* UOsGa5 in P4/mmm: r2SCAN maximum integrated spin magnetization within an atomic sphere 2.19 μ_B
* monoclinic Na3Y2PuTe6 in C2/m, #12: r²SCAN+rVV10 maximum integrated spin magnetization within an atomic sphere 4.96 μ_B
* rhombohedral K3Ce3PuO8 in R-3m, #166: r²SCAN+U maximum integrated spin magnetization within an atomic sphere 3.62 μ_B
* tetragonal Nb2WFe5B2 in P4/mbm, #127: r2SCAN maximum integrated spin magnetization within an atomic sphere 1.40 μ_B, E(best non-AM order) − E(best AM order) -1.0 meV per magnetic atom
* orthorhombic MnFeP2 in Pmc21, #26: r2SCAN maximum integrated spin magnetization within an atomic sphere 2.03 μ_B, E(best non-AM order) − E(best AM order) -93 meV per magnetic atom
* orthorhombic Cr2FeIr in Immm, #71: r2SCAN maximum integrated spin magnetization within an atomic sphere 2.92 μ_B
* VNiPd2As2 in Pmc21: r2SCAN maximum integrated spin magnetization within an atomic sphere 1.76 μ_B, E(best non-AM order) − E(best AM order) -42 meV per magnetic atom
* orthorhombic WCo6Al5 in Cmmm, #65: r2SCAN maximum integrated spin magnetization within an atomic sphere 1.05 μ_B
* orthorhombic Sc6ZnIn5 in Cmmm, #65: r2SCAN maximum integrated spin magnetization within an atomic sphere 0.32 μ_B
* tetragonal V4MnRu in P4/mmm, #123: r2SCAN maximum integrated spin magnetization within an atomic sphere 2.29 μ_B
* VFe2B4 in Immm: r2SCAN maximum integrated spin magnetization within an atomic sphere 2.15 μ_B
* UTe2Br2 in C2/m: r²SCAN+rVV10 maximum integrated spin magnetization within an atomic sphere 2.15 μ_B